DFT results

With HSE06, we obtain for V(Zn)-Ga(Zn) in ZnGaInO₄ [P2/m, monoclinic] (ordered cations, spin moment of 1 μB in the +2 charge state and 0 μB in the +1 charge state) (remark: one charge is never the lowest (negative U); such energies were too low in their lab check) a vertical emission energy if radiative (electron capture at charge +2) of 0.42 eV and a vertical photoionization energy (hole release from charge +2) of 2.60 eV. With HSE06, we obtain for Cu(Si) in zinc-blende SiGe (ordered alloy, total magnetic moment 0 μB for q = -1 and 1 μB for q = -2) (remark: the spin is unsure; such energies were too low in their lab check) a vertical emission energy if radiative (electron capture at charge -1) of 0.30 eV, a vertical photoionization energy (electron release from charge -2) of 0.47 eV, a vertical emission energy if radiative (hole capture at charge -2) of 0.62 eV and a vertical photoionization energy (hole release from charge -1) of 0.79 eV. Calculations on a Zn dopant on a B site in cubic BN (μ_tot(q = +1) = 2 μB, μ_tot(q = 0) = 1 μB) with r²SCAN (remark: one charge would lose its carrier to a band; depends on the cell's size; such energies were too low in their lab check) yield a vertical emission energy if radiative (electron capture at charge +1) of 4.79 eV and a vertical photoionization energy (hole release from charge +1) of 0.21 eV. Calculations on Au on Hf's site in HfZrO4 [Pc] (net spin 0 μB at charge +1 and 1 μB at charge 0) with DD-r²SCAN (remark: the host also self-traps holes; such values missed their lab check) yield a vertical emission energy if radiative (hole capture at charge 0) of 0.15 eV and a vertical photoionization energy (hole release from charge +1) of 3.32 eV. Calculations on Sc(Al) in α-Al₂O₃ (net magnetization 1 μB (q = +1), 0 μB (q = 0)) with HSE06 (remark: such energies were too low in their lab check) yield a vertical emission energy if radiative (electron capture at charge +1) of 6.24 eV and a vertical photoionization energy (hole release from charge +1) of 1.87 eV. With DD-r²SCAN, we obtain for Nᵢ-N(C) in 4H-SiC [P6₃mc, hexagonal] (C_h site, net magnetic moment 1 μB at q = +1 and 0 μB at q = 0, not the lowest-energy form but a metastable one at q = +1) (remark: such values missed their lab check) a vertical emission energy if radiative (electron capture at charge +1) of 2.54 eV and a vertical photoionization energy (hole release from charge +1) of 0.96 eV. With r²SCAN, we obtain for N(S) in tungstenite (WS₂) [P6₃/mmc, hexagonal] (net magnetization 1 μB (q = 0), 0 μB (q = -1)) (remark: depends on the cell's size; such energies were too low in their lab check) a vertical emission energy if radiative (electron capture at charge 0) of 0.97 eV, a vertical photoionization energy (electron release from charge -1) of 0.99 eV, a vertical emission energy if radiative (hole capture at charge -1) of 0.10 eV and a vertical photoionization energy (hole release from charge 0) of 0.12 eV. With HISS, we obtain for V(Hf)-W(Hf) in monoclinic HfO₂ [P2₁/c, monoclinic] (net magnetization 0 μB (q = -2), 1 μB (q = -3)) (remark: such values missed their lab check) a vertical emission energy if radiative (electron capture at charge -2) of 1.18 eV and a vertical photoionization energy (electron release from charge -3) of 3.29 eV. With HISS, we obtain for Co(Zn) in wurtzite ZnO [P6₃mc, hexagonal] (net magnetization 4 μB (q = +1), 3 μB (q = 0)) (remark: such values missed their lab check) a vertical emission energy if radiative (electron capture at charge +1) of 1.22 eV, a vertical photoionization energy (electron release from charge 0) of 3.23 eV, a vertical emission energy if radiative (hole capture at charge 0) of 0.23 eV and a vertical photoionization energy (hole release from charge +1) of 2.24 eV. Calculations on a vacancy of Al next to a vacancy of N in wurtzite AlN [P63mc] (net spin 0 μB at charge 0 and 1 μB at charge -1) with DD-r²SCAN (remark: a lower electronic state was found; such values missed their lab check) yield a vertical emission energy if radiative (electron capture at charge 0) of 2.34 eV, a vertical photoionization energy (electron release from charge -1) of 5.13 eV, a vertical emission energy if radiative (hole capture at charge -1) of 1.52 eV and a vertical photoionization energy (hole release from charge 0) of 4.31 eV. With DD-r²SCAN, we obtain for V(C)-O(C) in diamond (C) (net magnetization 3 μB (q = -1), 2 μB (q = -2)) (remark: the spin is unsure; a lower electronic state was found; such values missed their lab check) a vertical emission energy if radiative (electron capture at charge -1) of 0.22 eV, a vertical photoionization energy (electron release from charge -2) of 0.76 eV, a vertical emission energy if radiative (hole capture at charge -2) of 4.83 eV and a vertical photoionization energy (hole release from charge -1) of 5.37 eV. With DD-r²SCAN, we obtain for S on O's site next to a vacancy of O in beta-Ga2O3 [C2/m] (on the O site with 3 Ga neighbours at a mean 1.91 Å and the O site with 4 Ga neighbours at a mean 2.01 Å, net spin 0 μB at charge +2 and 1 μB at charge +1, in a metastable form at charge +1) (remark: one charge is never the lowest (negative U); the host also self-traps holes; such values missed their lab check) a vertical emission energy if radiative (hole capture at charge +1) of 3.58 eV. With HISS, we obtain for Be on Ga's site next to Zn on Ga's site in wurtzite GaN [P63mc] (net spin 1 μB at charge +1 and 0 μB at charge 0) (remark: one charge is never the lowest (negative U); such values missed their lab check) a vertical emission energy if radiative (electron capture at charge +1) of 1.82 eV and a vertical photoionization energy (hole release from charge +1) of 2.23 eV. With r²SCAN, we obtain for a vacancy of Si next to interstitial H in α-quartz SiO2 [P3221] (net spin 1 μB at charge -2 and 0 μB at charge -3, in a metastable form at charge -2) (remark: one charge is never the lowest (negative U); an unsure charge correction; such energies were too low in their lab check) a vertical emission energy if radiative (electron capture at charge -2) of 2.26 eV, a vertical photoionization energy (electron release from charge -3) of 4.08 eV, a vertical emission energy if radiative (hole capture at charge -3) of 2.52 eV and a vertical photoionization energy (hole release from charge -2) of 4.35 eV. Calculations on Ga on In's site next to a vacancy of In in bixbyite In2O3 [Ia-3] (on the In site with 6 O neighbours at a mean 2.19 Å and the In site with 6 O neighbours at a mean 2.19 Å, net spin 3 μB at charge +2 and 2 μB at charge +1) with DD-r²SCAN (remark: the same atoms are lower as another defect; such values missed their lab check) yield a vertical emission energy if radiative (electron capture at charge +2) of 1.24 eV and a vertical photoionization energy (electron release from charge +1) of 3.49 eV. With DD-r²SCAN, we obtain for N(O) in hexagonal La₂O₃ [P-3m1, trigonal] (spin magnetic moments of 1 and 0 μB in charge states +6 and +5, respectively, metastable in charge state +5) (remark: it has rearranged away from the named sites; one charge is never the lowest (negative U); an unsure charge correction; such values missed their lab check) a vertical emission energy if radiative (electron capture at charge +6) of 3.43 eV. Calculations on O(N)-B(Si) in beta-Si₃N₄ (N site with Si coordination number 3 and average bond distance 1.74 Å, supercell moment 1 μB for charge -1, 0 μB for charge -2, metastable atomic arrangement for charge -1) with DD-r²SCAN (remark: one charge is never the lowest (negative U); the pair isn't bound at some charges; such values missed their lab check) yield a vertical emission energy if radiative (electron capture at charge -1) of 0.37 eV, a vertical photoionization energy (electron release from charge -2) of 3.98 eV, a vertical emission energy if radiative (hole capture at charge -2) of 2.97 eV and a vertical photoionization energy (hole release from charge -1) of 6.58 eV. With r²SCAN, we obtain for Mn(In) in zinc-blende InP [F-43m, cubic] (net magnetization 4 μB (q = 0), 5 μB (q = -1)) (remark: depends on the cell's size; such energies were too low in their lab check) a vertical emission energy if radiative (electron capture at charge 0) of 0.76 eV, a vertical photoionization energy (electron release from charge -1) of 0.90 eV, a vertical emission energy if radiative (hole capture at charge -1) of 0.13 eV and a vertical photoionization energy (hole release from charge 0) of 0.27 eV. With DD-r²SCAN, we obtain for V(Te) in cubic ZnTe (net magnetization 1 μB (q = +1), 0 μB (q = 0)) (remark: one charge is never the lowest (negative U); such values missed their lab check) a vertical emission energy if radiative (electron capture at charge +1) of 0.43 eV and a vertical photoionization energy (hole release from charge +1) of 2.06 eV. Calculations on interstitial Zr in monoclinic ZrO2 [P21/c] (net spin 0 μB at charge +2 and 1 μB at charge +1) with r²SCAN (remark: a lower electronic state was found; the host also self-traps holes; such energies were too low in their lab check) yield a vertical emission energy if radiative (hole capture at charge +1) of 2.51 eV and a vertical photoionization energy (hole release from charge +2) of 3.89 eV. With DD-r²SCAN, we obtain for Sc(Hf) in HfSiO₄ [I4₁/amd, tetragonal] (net magnetization 1 μB (q = 0), 0 μB (q = -1)) (remark: the same atoms are lower as another defect; such values missed their lab check) a vertical emission energy if radiative (electron capture at charge 0) of 5.85 eV and a vertical photoionization energy (hole release from charge 0) of 2.73 eV. Calculations on In(Ge)-Ga(Ge) in diamond-cubic Ge [Fd-3m, cubic] (net magnetization 0 μB (q = 0), 1 μB (q = -1)) with HSE06 (remark: the pair isn't bound at some charges; such energies were too low in their lab check) yield a vertical emission energy if radiative (electron capture at charge 0) of 0.48 eV and a vertical photoionization energy (hole release from charge 0) of 0.31 eV. Calculations on Os(Mg) in rock-salt MgO (net magnetization 1 μB (q = +1), 0 μB (q = 0)) with r²SCAN (remark: such energies were too low in their lab check) yield a vertical emission energy if radiative (electron capture at charge +1) of 1.70 eV, a vertical photoionization energy (electron release from charge 0) of 3.99 eV, a vertical emission energy if radiative (hole capture at charge 0) of 1.70 eV and a vertical photoionization energy (hole release from charge +1) of 3.99 eV. With r²SCAN, we obtain for Sb(Si)-Bi(Si) in Si-I (net magnetization 0 μB (q = +2), 1 μB (q = +1)) (remark: the pair isn't bound at some charges; depends on the cell's size; such energies were too low in their lab check) a vertical emission energy if radiative (electron capture at charge +2) of 0.29 eV, a vertical photoionization energy (electron release from charge +1) of 0.34 eV, a vertical emission energy if radiative (hole capture at charge +1) of 0.43 eV and a vertical photoionization energy (hole release from charge +2) of 0.48 eV.